{"formula": "3C-SiC", "sg": "F-43m", "xc": "GFN1-xTB (tight binding)", "total energy with respect to the Pmma structure [meV atom⁻¹]": -579.6}
{"formula": "SiSn", "sg": "P63mc, no. 186", "xc": "SevenNet-0 (machine-learned potential)", "total energy with respect to the Pmma structure [meV atom⁻¹]": -228.3}
{"formula": "2H-SiGe", "xc": "r2SCAN+SOC", "remark": "doubtful: it includes the strain energy of another functional's geometry", "total energy with respect to the Pmma structure [meV atom⁻¹]": 16.97}